DFT results

- monoclinic ordered Ta₀.₂₅Nb₀.₇₅S₂ in C2/m, no. 12: r2SCAN+D3(BJ) density of states within about 0.4 eV of the Fermi energy 0.504 states/eV per atom
- hexagonal ordered Ca₂NCl₀.₅I₀.₅ in P-6m2, no. 187, uniaxial strain ε = -3% along [11-20]: r2SCAN (remark: without LO-TO splitting) highest optical phonon frequency at Γ 508 cm^-1
- rhombohedral TlSiP in R3m, no. 160: EV93 theoretical smallest valence-to-conduction band gap at the same k-point 0.168 eV
- rhombohedral Ir₄Cu₃ in R3, no. 146, at a pressure of 5 GPa: PBEsol density of states within about 0.2 eV of the Fermi energy 0.942 states/eV per atom
- scheelite-type SrWO₄, uniaxial strain ε = -0.75% along [110]: SOGGA mean electronic dielectric constant ε∞ 3.581, long-wavelength index of refraction (isotropic average) 1.892; vs measured: unstrained SrWO4 (I41/a): refractive index = 1.8618 (at 589 nm, in the basal plane)
- Ru2Ir2Co in Immm: r2SCAN ΔEf 0.06 eV/atom
- tetragonal PbSiO₄ in I-4, no. 82: HSE12 theoretical smallest valence-to-conduction band gap at the same k-point 4.591 eV
- cubic CaMgLaAg in F-43m, no. 216: OFR2 volume per atom 27.6 Å³ per atom
- monoclinic ordered CuGaSe₁.₅S₀.₅ in C2, no. 5, at a pressure of 4 GPa: r2SCAN (remark: without LO-TO splitting) highest optical phonon frequency at Γ 354 cm^-1
- rock-salt HgSe: r2SCAN density of states within about 0.4 eV of the Fermi energy 0.433 states/eV per atom, maximum zone-centre vibrational frequency of the computational cell 156.1 cm^-1
- tetragonal Cs₂MnCl₅Br in I4mm, no. 107: r2SCAN highest spin moment of any atom 3.045 μB
- monoclinic C₂Cl₄S₂ in P2₁/c, no. 14, at a pressure of 1.5 GPa: evGW0@PBEsol theoretical smallest valence-to-conduction band gap at the same k-point 5.226 eV
- trigonal Sc₃Pt₂ in P-3m1, no. 164: PBEsol frequency of the lowest Γ-point optical mode (negative values denote imaginary frequencies) 95.09 cm^-1
- hexagonal Sc₄InSiC₂ in P-6m2, no. 187: PBEsol incompressibility 99 GPa
- tetragonal ordered Hf₀.₂₅Zr₀.₇₅GaSb in I4mm, no. 107: HISS theoretical electronic band gap 0.00 eV
- tetragonal AgGa₄AlSe₈ in P-42m, no. 111: SevenNet-l3i5+D3(BJ) (machine-learned potential) (remark: without LO-TO splitting) highest optical phonon frequency at Γ 371 cm^-1
- Ba5SeS3Te in Cm: WC (remark: doubtful) me* 0.41 m₀
- monoclinic ZrPt₂SSe₅ in Cm, no. 8: r2SCAN+rVV10 me* 0.63 m₀
- rhombohedral Ga₄AlBN₆ in R3, no. 146: PBEsol c13 104.5 GPa, c33 406.6 GPa, c44 111.2 GPa, Voigt-Reuss-Hill Poisson ratio ν_VRH 0.251, empirical-model Hv 18.81 GPa, longitudinal acoustic velocity (polycrystalline average) 8.287 km/s
- cubic HfCo₃B in Pm-3m, no. 221: N12-SX density of states within about 0.2 eV of the Fermi energy 0.127 states/eV per atom
- tetragonal LaTaSbO in P4/nmm, no. 129: PBEsol ΔEf -1.70 eV/atom
- D019 Fe3Ga in P63/mmc, +0.8% uniaxial strain along [0001]: r2SCAN frequency of the lowest Γ-point optical mode (negative values denote imaginary frequencies) 73.55 cm^-1
- tetragonal Si₅CGe₄ in I-4m2, no. 119, at a pressure of 6 GPa: HSE12s theoretical electronic band gap 0.00 eV
- SrCa2AgN in P4/mmm: PBEsol ΔEf -0.53 eV/atom